Calculated properties

According to r2SCAN, Ta2C (space group #162) has an elastic stiffness C11 of 470 GPa, an elastic stiffness C12 of 197 GPa, an elastic stiffness C13 of 173 GPa, an elastic stiffness C33 of 518 GPa, an elastic stiffness C44 of 157 GPa and an elastic stiffness C15 of -20.7 GPa.

According to r2SCAN+rVV10, CH3NdO7S (space group P41) has an elastic stiffness C16 of 4.0 GPa.

At the r2SCAN level, Sr2MnCrN4 (space group #59) (remark: elastically unstable) shows an elastic stiffness C44 of -23.7 GPa, an elastic stiffness C55 of 52.9 GPa and an elastic stiffness C66 of 68.6 GPa.

According to r2SCAN, Mg4RhAu (space group #12) has an elastic stiffness C44 of 61.7 GPa, an elastic stiffness C55 of 45.7 GPa, an elastic stiffness C66 of 63.4 GPa, an elastic stiffness C15 of -29.2 GPa, an elastic stiffness C25 of -5.9 GPa and an elastic stiffness C35 of 19.3 GPa.

According to r2SCAN+rVV10, C16H12N2O2 (space group P-1) has an elastic stiffness C11 of 21.4 GPa, an elastic stiffness C12 of 10.7 GPa, an elastic stiffness C13 of 14.0 GPa, an elastic stiffness C22 of 33.3 GPa, an elastic stiffness C23 of 14.7 GPa and an elastic stiffness C33 of 23.1 GPa.

At the r2SCAN+U+rVV10 level, AgCrF6 (space group P-1) shows an elastic stiffness C11 of 81.2 GPa, an elastic stiffness C12 of 18.7 GPa, an elastic stiffness C13 of 37.0 GPa, an elastic stiffness C22 of 55.5 GPa, an elastic stiffness C23 of 28.9 GPa and an elastic stiffness C33 of 75.4 GPa.

According to r2SCAN+rVV10, PtGeS4 (space group #10) has an elastic stiffness C44 of 10.7 GPa, an elastic stiffness C55 of 15.7 GPa, an elastic stiffness C66 of 75.2 GPa, an elastic stiffness C15 of 6.3 GPa, an elastic stiffness C25 of -6.1 GPa and an elastic stiffness C35 of 0.7 GPa.

According to r2SCAN, ZrNi6Zn5 (space group #10) has an elastic stiffness C44 of 75.9 GPa, an elastic stiffness C55 of 33.6 GPa, an elastic stiffness C66 of 81.6 GPa, an elastic stiffness C15 of -25.2 GPa, an elastic stiffness C25 of 28.8 GPa and an elastic stiffness C35 of -4.9 GPa.

At the r2SCAN level, Zr4TaGa3 (space group #140) shows an elastic stiffness C11 of 229 GPa, an elastic stiffness C12 of 90.2 GPa, an elastic stiffness C13 of 73.0 GPa, an elastic stiffness C33 of 207 GPa, an elastic stiffness C44 of 43.1 GPa and an elastic stiffness C66 of 91.7 GPa.

At the r2SCAN level, Ca2Ag2Zn3 (space group C2/m) shows an elastic stiffness C46 of 0.6 GPa.

According to r2SCAN, Gd3CdAlS7 (space group P63) has an elastic stiffness C11 of 101 GPa, an elastic stiffness C12 of 32.5 GPa, an elastic stiffness C13 of 42.9 GPa, an elastic stiffness C33 of 94.2 GPa and an elastic stiffness C44 of 37.9 GPa.

At the r2SCAN level, Ca5Cu2Au (space group #140) shows an elastic stiffness C11 of 59.2 GPa, an elastic stiffness C12 of 24.9 GPa, an elastic stiffness C13 of 29.4 GPa, an elastic stiffness C33 of 47.3 GPa, an elastic stiffness C44 of 17.1 GPa and an elastic stiffness C66 of 17.6 GPa.

According to r2SCAN, KVO2(SO4) (space group #19) has an elastic stiffness C44 of 20.0 GPa, an elastic stiffness C55 of 18.9 GPa and an elastic stiffness C66 of 14.5 GPa.

At the r2SCAN level, Nb3ZnC2 (space group #194) shows an elastic stiffness C11 of 393 GPa, an elastic stiffness C12 of 103 GPa, an elastic stiffness C13 of 125 GPa, an elastic stiffness C33 of 278 GPa and an elastic stiffness C44 of 126 GPa.

At the r2SCAN level, MoFePt6 (space group #123) shows an elastic stiffness C11 of 352 GPa, an elastic stiffness C12 of 216 GPa, an elastic stiffness C13 of 211 GPa, an elastic stiffness C33 of 356 GPa, an elastic stiffness C44 of 130 GPa and an elastic stiffness C66 of 122 GPa.

According to r2SCAN, Co2Rh3Pt4 (space group #12) has an elastic stiffness C46 of 15.9 GPa.

At the r2SCAN level, HfRuGa5 (space group P4/mmm) shows an elastic stiffness C11 of 205 GPa, an elastic stiffness C12 of 49.3 GPa, an elastic stiffness C13 of 101 GPa, an elastic stiffness C33 of 199 GPa, an elastic stiffness C44 of 57.2 GPa and an elastic stiffness C66 of 29.3 GPa.

According to r2SCAN, HfAsSe (space group #71) has an elastic stiffness C44 of 63.7 GPa, an elastic stiffness C55 of 88.8 GPa and an elastic stiffness C66 of 56.6 GPa.

At the r2SCAN+rVV10 level, Y4AuTe3 (space group #65) shows an elastic stiffness C11 of 103 GPa, an elastic stiffness C12 of 24.0 GPa, an elastic stiffness C13 of 66.6 GPa, an elastic stiffness C22 of 139 GPa, an elastic stiffness C23 of 19.3 GPa and an elastic stiffness C33 of 107 GPa.

According to r2SCAN, Hf2MoPd (space group #225) has an elastic stiffness C11 of 288 GPa, an elastic stiffness C12 of 112 GPa and an elastic stiffness C44 of 70.6 GPa.

At the r2SCAN+rVV10 level, Y2RhBi (space group #11) shows an elastic stiffness C46 of 3.0 GPa.

According to r2SCAN+rVV10, MgGa2TeSe3 (space group #1) has an elastic stiffness C44 of 31.2 GPa, an elastic stiffness C55 of 31.5 GPa, an elastic stiffness C66 of 25.2 GPa, an elastic stiffness C14 of 1.1 GPa, an elastic stiffness C15 of -3.5 GPa and an elastic stiffness C16 of 3.4 GPa.

At the r2SCAN level, bixbyite Ga2O3 shows an elastic stiffness C11 of 367 GPa, an elastic stiffness C12 of 136 GPa and an elastic stiffness C44 of 83.7 GPa.

According to r2SCAN, La2SiO4(CO3) (space group #2) has an elastic stiffness C45 of 5.9 GPa, an elastic stiffness C46 of 6.4 GPa and an elastic stiffness C56 of -1.3 GPa.